Calculated properties

Crystal & Symmetry & Functional & Plasma energy [eV] & rms Fermi velocity ⟨v_F²⟩^(1/2) [×10⁵ m/s] & Electrical resistivity times electron MFP [×10⁻¹⁶ Ω m²] & Minimum unscreened plasma frequency [eV] & Maximum plasma frequency [eV] & ρλ along the most favorable axis [×10⁻¹⁶ Ω m²] \\
\hline
MnP2 & Pnnm & r2SCAN & 1.39 & 1.74 & 51.9 & 1.11 & 1.62 & 45.9 \\
SrCuZn6 & P4/mmm & r2SCAN & 6.35 & 8.23 & 10.6 & 5.53 & 6.72 & 9.27 \\
ScZr2Rh5 & Pbam & r2SCAN & 3.25 & 3.19 & 16.6 & 2.33 & 3.75 & 13.6 \\
tetragonal Co1 Ga1 La1 Zn2 & P4/mmm & r2SCAN & 2.90 & 4.48 & 27.7 & 2.82 & 3.05 & 25.7 \\
tetragonal Al1 C1 La2 Y1 & P4/mmm & r2SCAN & 1.56 & 2.45 & 54.9 & 1.49 & 1.60 & 54.2 \\
orthorhombic C2 Ga1 Zr4 & Cmcm & r2SCAN & 3.36 & 3.93 & 17.9 & 2.48 & 4.35 & 11.3 \\
orthorhombic Al1 Ga1 Zn1 Zr1 & Pmmm & r2SCAN & 5.78 & 9.83 & 15.1 & 5.69 & 5.92 & 14.6 \\
tetragonal Cu1 Ge2 La1 Mn1 & I4̄m2 & r2SCAN & 3.62 & 4.94 & 20.8 & 3.56 & 3.73 & 17.0 \\
monoclinic I3 Pt1 Sr3 & P2₁/m & r2SCAN+rVV10 & 1.42 & 3.14 & 83.6 & 0.51 & 2.00 & 46.4 \\
monoclinic Ca3 Ga4 Ni2 & C2/m & r2SCAN & 3.66 & 4.45 & 18.5 & 2.21 & 4.34 & 14.0 \\
orthorhombic Ga1 Ir5 Ta4 & Pmmm & r2SCAN & 5.86 & 5.62 & 8.84 & 3.42 & 7.13 & 5.89 \\
orthorhombic Np1 Pt1 & Cmcm & r2SCAN & 4.07 & 4.55 & 14.3 & 3.49 & 4.63 & 10.9 \\
Ba6Ag5Bi & Immm & r2SCAN & 2.48 & 3.27 & 28.5 & 2.14 & 2.68 & 23.6 \\
orthorhombic Ca2 Pd1 Sr1 & Pnma & r2SCAN & 2.26 & 3.77 & 38.3 & 1.85 & 2.70 & 27.4 \\
orthorhombic Ga3 Mg3 Pt2 & Cmcm & r2SCAN & 5.22 & 7.34 & 14.0 & 4.02 & 6.16 & 10.5 \\
orthorhombic VGe₂ (vanadium digermanide) & Fddd & r2SCAN & 3.37 & 3.95 & 18.9 & 3.15 & 3.61 & 15.7 \\